Simulation summary

| Crystal | Symmetry | Case | Theory | Quadrupolar coupling constant of ⁹¹Zr [MHz] | Atomic spin population (Voronoi partitioning) [electrons] |
|---|---|---|---|---|---|
| monoclinic zirconium dioxide | P2_1/c | Sn(Zr), charge +1, spin 1/2, about C1 symmetry, nucleus: Zr with 7 O at 2.04 to 2.25 Å, 2.22 Å from the atom with the most spin | PBEsol on HSE06 geometries | -11.2 | -0.010 |